LDA gives HfTa2C3 (space group Immm) an a-axis lattice constant of 3.152 Å, a lattice parameter b of 4.463 Å and a lattice parameter c of 9.463 Å.